Computed values

Formula	Space group	Method	Remark	Lowest Γ-point phonon frequency excluding acoustic modes (imaginary reported as negative) [cm-1]
HgMgS2	R3m	r²SCAN	-	43.99
RbTaI6	R-3m	PET-MAD-S 1.6 (machine-learned potential)	doubtful: it relaxed to a cell whose proportions differ from the given one's by over 8%	-26.81
Be2SnGePAs3	P1	PET-OMat-S (machine-learned potential)	-	91.50
Sc3InGa2Al4P10	C2	PET-MAD-S 1.6 (machine-learned potential)	-	49.73
Ca2IrBiO6	R-3	r²SCAN	-	120.7
CFN	I4mm	r2SCAN+D3(BJ)	-	136.6
TaCoGa2	Cmcm	PET-OMat-S (machine-learned potential)	-	33.24
Nb3Cr2Mo4	P-3m1	MACE-MPA-0 (machine-learned potential)	-	124.2